DFT results

Compound  Space group  Case  Theory  Remark  Result
O segregant at the N-terminated Ru(0001)/TiN(111) coincidence interface  -  area per solute 1.01 nm², supercell with 16:13 surface cells, rotation angle 13.9°, in-plane strains in TiN of 0.3% and 0.3%  r2SCAN  not checked against measurements; an idealized interface, with no sites tried inside the TiN  ΔE_FS of an interstitial solute, bulk Ru site to TiN fracture surface (negative if bound) -2.01 eV
bare molybdenum(110)  -  inhibitor layer of butylphosphonic acid (bound by BuPO3H2 → PC4H10O3* + ½ H2), surface cell area 1.54 nm²  rev-vdW-DF2//r2SCAN+rVV10  r2SCAN+rVV10 missed its lab check on layers' densities and losses  differential adsorption reaction energy per molecule, 0 → 0.7 molecules/nm² (negative = exothermic) -2.81 eV; differential adsorption reaction energy per molecule, 0.7 → 1.3 molecules/nm² (negative = exothermic) -2.77 eV; differential adsorption reaction energy per molecule, 1.3 → 2 molecules/nm² (negative = exothermic) -2.79 eV; differential adsorption reaction energy per molecule, 2 → 2.6 molecules/nm² (negative = exothermic) -2.83 eV; differential adsorption reaction energy per molecule, 2.6 → 3.3 molecules/nm² (negative = exothermic) -2.85 eV; differential adsorption reaction energy per molecule, 3.3 → 3.9 molecules/nm² (negative = exothermic) -3.17 eV
monoclinic HfO2(010) between TiN(001) electrodes with 3.7 more O per nm²  -  O atom (bonded to 1 Al at 1.87 Å, 2 Hf at 2.08 to 2.56 Å and 1 Ti at 2.08 Å; bonded to the added Al; 2.0 Å into the monoclinic HfO2(010) from the electrode's outer plane) at Al on N's site (2.4 Å into the monoclinic HfO2(010) from the electrode's outer plane) in a stack  PBEsol ΔSCF on r2SCAN geometries  atoms' shifts narrowly missed their lab check; one small model of the interface; includes a wider rearrangement of the stack; atoms move off their sites; the oxide's binding energies are probably too high  O 1s BE (vs. E_F, calibrated to one measured line) 531.17 eV
SiFN(CH3)2 adsorbed on Si-terminated MnP-type RhSi(011) (axes b < a < c)  -  -  rev-vdW-DF2  -  q_ads (Bader) 0.23 e; change in work function due to adsorption of one adsorbate per 1.58 nm² -0.52 eV; upper end of the adsorbate's harmonic vibrational spectrum 3027 1/cm
gas-to-solid reaction forming one Rh(s) from RhF6(g) and 3/2 N2H4(g), with 3/2 N2(g) and 6 HF(g) as by-products  -  -  RPBE//rev-vdW-DF2  this method missed its lab check, putting depositions too far uphill  electronic energy of reaction -7.96 eV; Gibbs free energy of reaction at 200 °C and 1 bar partial pressure of each gas -11.66 eV; Gibbs free energy of reaction at 300 °C and 1 bar partial pressure of each gas -12.36 eV; Gibbs free energy of reaction at 400 °C and 1 bar partial pressure of each gas -13.06 eV
TiN(111), with a full layer of O in the places of the next N, and H on one O in three  -  reaction O-H* + SiMe3(NMe2) → O-SiMe3* + HNMe2 (first ligand exchange), 0.93 nm² supercell  r2SCAN+rVV10  not checked against measurements  reactant adsorption energy (negative if bound) -1.21 eV; reaction energy ΔE, separated reactants → separated products -0.77 eV; E_rxn at the most stable site found (separated products vs. separated reactants) -0.92 eV; pre-desorption reaction energy, from separated reactants to adsorbed products -1.32 eV; E_des (product) 0.55 eV
SiGe (F-43m) with Sn replacing 1.56% of the Ge atoms (3.7×10²⁰ cm⁻³)  -  neutral dopants arranged periodically in an ordered alloy, fixed undoped r2SCAN cell, without spin-orbit interaction  HSE06 on r2SCAN geometries  not checked against measurements  conduction-band velocity normalised to the undoped value, after correction for supercell folding, at the energy to which one electron per dopant would fill the band 1; unfolded conduction band (CB) weight at the Fermi level for an electron density equal to the dopant density 99 %; Sn-derived fraction of the conduction band (CB) at the nominal Fermi level for one electron per impurity 0.9 %; site-projected conduction-band weight (replaced atom, before doping, at the level reached with one electron per dopant) 0.8 %
an isolated pair of neutral Ge and Pb atoms  -  lowest electronic state found, spin-unrestricted  scalar-relativistic r2SCAN  -  ⟨S²⟩(R = 0.8 Å) 0.00; ⟨S²⟩(R = 0.9 Å) 0.00; ⟨S²⟩(R = 1 Å) 0.00; ⟨S²⟩(R = 1.1 Å) 0.00; ⟨S²⟩(R = 1.2 Å) 0.00; ⟨S²⟩(R = 1.3 Å) 0.00
gas-phase reaction Ge(OiPr)4 → GeH(OiPr)3 + Me2CO  -  -  ωB97M(2)//PBE0-D3(BJ)  not checked against measurements  ΔH‡_298K for a single step 244.2 kJ mol⁻¹
gaseous V(NH2)⁺  -  quartet, cation of: amidovanadium  ωB97X-D3(BJ)  -  Hirshfeld charge q(V) 1.00 e; Hirshfeld partial charge on the amido ligand 0.00 e; Hirshfeld spin on V 3.06; spin population of the amido fragment from Hirshfeld analysis -0.06
short-circuited SrRuO3/PbTiO3/SrRuO3 (001) capacitor with a tetragonal P4mm film and RuO2-terminated electrodes  -  17 cation planes thick, ending in PbO, cubic perovskite SrRuO3 strained to fit the film, abrupt single-domain model, with Sr in place of all the outermost cations at its top interface, polarized away from the top interface  r2SCAN+rVV10  not checked against measurements  out-of-plane strain at the film center relative to bulk with the same in-plane lattice parameters -3.6 %; average out-of-plane polar displacement of cations relative to anions in the bulk 0.41 Å
α-cristobalite SiO2(101) surface with 4.9 Si-CH3 groups per nm²  -  O atom (in CO2; bonded to C, and to Si of the surface) of reacted CO2 (turned into C2H3O2 (with CH3 from the slab, on Si)), θ = 0.61 nm⁻²  r2SCAN on r2SCAN+rVV10 geometries  other products may be lower  atoms-in-molecules (AIM) charge on O in the ground state -1.39 e; Q_Bader of O (final state, incl. core-hole charge) -0.80 e; Bader electron gain ΔN of the adsorbate in response to core ionization (overestimates the transferred charge) 0.38
Y atom dissolved interstitially in amorphous Si3N4  -  charge state +1, E_F at midgap, averaged over the lowest-energy site of each cell  PBEsol on r2SCAN geometries  not checked against measurements; a learned potential made the glass; the guest binds to a flaw of the glass in some cells; the glass settled further in some cells  solution energy relative to bulk Y -1.83 eV; solution energy referenced to the isolated Y atom -6.44 eV
monoclinic (P21/c) HfO2 with La on 6.25% and Gd on 6.25% of cation sites and compensating vacancies on 3.12% of O sites  -  fully relaxed Hf28La2Gd2O62 supercell, one special quasi-random structure  r2SCAN+rVV10  -  CN_eff(O) 3.3; mean bond length around O 2.135 Å
adsorbed HF on bare Ag(111)  -  adsorbed without dissociation, 0.87/nm²  r2SCAN+rVV10  this method missed its lab check  adsorption energy, negative when adsorption is favourable -0.21 eV
diamond cubic Si  Fd-3m  W_Si defect, charge state 0, 2 unpaired spins, defect concentration 1e20 cm⁻³, at 300 K in the relaxation time approximation  PBEsol (partly with r2SCAN force constants) + T-matrix and Boltzmann transport  the same calculation in r2SCAN missed its lab check; leaves out scattering by the defect's spin or reorientation; from a small supercell, whose images affect the defect strongly  phonon frequency at 50% cumulative lattice thermal conductivity 2.6 THz; MFP at the 50% point of the phonon thermal conductivity accumulation function 98 nm
(2×2)-O_fcc/Ir(111) at θ_O = 0.25  -  surface Ir atom (bonded to 9 Ir, and to F of the adsorbate; 1.2 Å below the adsorbate-free surface's top heavy atom; one of 2 alike) beside intact adsorbed MoF6, θ = 0.98 nm⁻²  r2SCAN+rVV10  partly dissociated, with a bond stretched by over 18%; a bond of the surface opens  shortest Ir–Ir bond length 2.66 Å; largest bond length d(Ir–Ir) 2.75 Å; d(Ir–F_ads) 2.01 Å
conversion of Al(OH)2(OAlF(OH)(H2O))(H2O) into AlF(OH)(OOH)(H2O) and Al(OH)3(H2O) by reaction with H2O2 in water  -  non-ionized species at 1 mol·L⁻¹ in pure water, solvent not modeled explicitly  LC-ωPBE-D3(BJ)/SMD//B3LYP-D4  checked against only a few measurements  Gibbs free energy of reaction at 25 °C 58.6 kJ mol⁻¹
amorphous InGaZnO4 quenched at 270 K/ps  -  Zn atom (bonded to 5 O; 2.53 Å from the defect) at an O vacancy holding two H (charge +2; as one H on metal and a hydroxyl; the missing O was bonded to 2 In and 1 Ga; nearest metals Ga at 1.8 Å, In at 2.4 Å, Zn at 2.9 Å, In at 3.0 Å and In at 3.7 Å)  r2SCAN  not checked against measurements; a learned potential made the glass; without the cell's charged background, about 0.2 eV higher per unit of positive charge; with the core hole its sign may differ  initial-state chemical shift of the Zn 1s binding energy from its mean in the defect-free film -0.23 eV; change in the atom's initial-state Zn 1s binding energy on introducing the defect 0.14 eV
clean GaAs(110)  -  reaction CBr4(g) → CBr3* + Br* (dissociative adsorption; CBr3 goes to the As atom and Br to the Ga atom) at two bonded surface atoms (bare Ga and bare As), 1.35 nm² cell  r2SCAN+rVV10  not checked against measurements  reactant adsorption energy (negative if bound) -0.65 eV; reaction energy relative to the separated reactants -2.37 eV
monoclinic-phase (001) HfO2 on top of a-SiO2  -  interstitial H (charge +1; 2.2 Å into the amorphous SiO2 from the interface; nearest its centre are H at 0.0 Å, O at 1.0 Å and O at 2.1 Å) in a stack  PBEsol on HSE06 geometries  atoms' shifts narrowly missed their lab check; one small model of the interface; includes a wider rearrangement of the stack  initial-state ΔBE(O 1s) due to the defect (single atom, lower ΔBE of 2 site types 3.0 Å from defect center) 0.21 eV; defect-induced ΔE_B(O 1s) (initial state, one atom 3.0 Å from the defect center, higher of 2 distinct values there) 1.52 eV; defect-induced O 1s core-level binding energy shift (initial-state approximation, mean of 2 atoms at 3.1 Å from the defect centre) 0.39 eV; initial-state Si 2p BE with the defect minus that without it, for one atom 3.3 Å from the defect center 0.34 eV; initial-state O 1s BE with the defect minus that without it, for one atom 3.4 Å from the defect center 0.08 eV; initial-state Hf 4f BE with the defect minus that without it, for one atom 3.5 Å from the defect center 0.75 eV
O⁺ fragment ion production via e⁻ + SeO2 → SeO + O⁺ + 2e⁻ in the gas phase  -  -  ωB97M-V//ωB97X-D3(BJ)  not checked against measurements  thermodynamic threshold (T = 0 K) 17.76 eV
amorphous In-Ga-Zn oxide (In:Ga:Zn = 5:1:6)  -  O atom (bonded to 1 In and 3 Zn at 1.98 to 2.17 Å), defect-free, quenched sample 2  r2SCAN with semicore states  such values missed their lab check; a learned potential made the glass  NQCC C_Q for ¹⁷O -4.97 MHz
ZnO (P63mc) with Hf on 1.39% of the Zn sites (5.9×10²⁰ cm⁻³)  -  periodic array of neutral dopants, at the undoped r2SCAN lattice, no spin-orbit coupling  LAK on r2SCAN geometries  not checked against measurements  Fermi level position above the conduction band edge of the undoped host in the rigid-band approximation (RBA) at the same electron count 1.181 eV; density of states at the Fermi energy for a rigid-band model of the pristine host with equal electron density 2e+21 per eV per cm³
gas-phase dissociation nBuSH → CH3CH2CH2CH2S + H  -  parent molecule: 1-butanethiol  ωB97M-V//ωB97X-D3(BJ)  not checked against measurements  energy required to break the bond at T = 0 K 3.67 eV
clean (111) surface of copper  -  F atom (bonded to Ge) of intact adsorbed GeF4, θ = 1.14 nm⁻²  r2SCAN ΔSCF on r2SCAN+rVV10 geometries  its lab check passed, but had no case like this; at best metastable, as a reacted form is lower  F 1s BE (vs. E_F, one-point calibration to experiment) 683.99 eV
C  Fd-3m  interstitial Zn, charge +2, no free-carrier scattering, 1e20 defects/cm³  PBEsol (partly with r2SCAN force constants) + T-matrix and Boltzmann transport  the same calculation in r2SCAN missed its lab check on dopants that give free carriers; from a small supercell, whose images affect the defect strongly  mean phonon relaxation rate due to defect scattering at 4 THz 1300 ns⁻¹; mean phonon relaxation rate due to defect scattering at 6 THz 92 ns⁻¹; mean phonon relaxation rate due to defect scattering at 8 THz 67 ns⁻¹; mean phonon relaxation rate due to defect scattering at 12 THz 210 ns⁻¹; mean phonon relaxation rate due to defect scattering at 16 THz 260 ns⁻¹; mean phonon relaxation rate due to defect scattering at 24 THz 200 ns⁻¹
gas-phase reaction MoOCl3 + NH3 → MoOCl2(NH2) + HCl  -  -  ωB97M-V//PBE0-D3(BJ)  not checked against measurements; the barrier from the reactants' complex may be much higher  one-step enthalpic barrier at 298 K, measured from the isolated reactants 34.2 kJ mol⁻¹; one-step Gibbs free energy barrier at 298 K and 1 bar relative to the separated reactants 80 kJ mol⁻¹; one-step Gibbs free energy barrier at 500 K and 1 bar relative to the separated reactants 111 kJ mol⁻¹; one-step Gibbs free energy barrier at 700 K and 1 bar relative to the separated reactants 140 kJ mol⁻¹
m-HfO2  -  V_O-Zr_Hf associate, on O bonded to 4 Hf at 2.20 Å on average, magnetization 0 μB per cell at charge 0 and 1 μB per cell at charge -1  r2SCAN  from an extrapolated curve; such barriers missed their lab check, and real ones can be far lower  Marcus-theory energy barrier to electron capture, initial charge 0 0.06 eV
clean monoclinic ZrO2(-111)  -  ordered monolayer of the thiol C8H18S (R-SH → RS* + H*, R = octyl, H* on a surface anion), grafting density 4.51 molecules/nm², 2 per simulation cell  r2SCAN+rVV10 on rev-vdW-DF2 geometries  this kind of calculation missed its lab check; such changes were mostly too negative; protons moved, so the layer isn't quite the equation's product  work function change upon coating (vacuum level shift, no band bending) -0.51 eV
sphalerite ZnSe  -  Be_Zn defect, neutral defects at 1e20 cm⁻³  HSE06 (partly with r2SCAN force constants) + T-matrix and Boltzmann transport  the same calculation in r2SCAN missed its lab check; a lower structure may have been missed; this charge state may not be the stable one  phonon thermal conductivity at 300 K with the defect's mass mismatch but unchanged force constants 15.6 W m-1 K-1; κ_L (300 K, defect IFC perturbation only) 16.0 W m-1 K-1
an isolated pair of neutral K and Ni atoms  -  lowest electronic state found, positive if the Ni end is positive  scalar-relativistic r2SCAN  -  dipole moment at a separation of 0.2 Å 1.15 D; dipole moment at a separation of 0.25 Å -4.30 D; dipole moment at a separation of 0.3 Å -4.13 D; dipole moment at a separation of 0.35 Å -4.26 D; dipole moment at a separation of 0.4 Å -4.38 D; dipole moment at a separation of 0.45 Å -2.10 D